a-InGaZnO<sub>4</sub> obtained at a quenching rate of 270 K ps⁻¹, O atom (bonded to 1 Ga and 3 Zn; to 1 Ga and 2 Zn without the defect; 3.73 Å from the defect) at an O vacancy holding two H (charge 0; as two H on metals; the missing O was bonded to 1 In, 1 Ga and 2 Zn; nearest metals Ga at 1.9 Å, Zn at 2.1 Å, Zn at 3.1 Å, In at 3.3 Å and In at 3.4 Å); LAK on r2SCAN geometries (remark: such values missed their lab check; a learned potential made the glass; includes a lasting rearrangement of the glass); quadrupole coupling C_Q of ¹⁷O: -3.73 MHz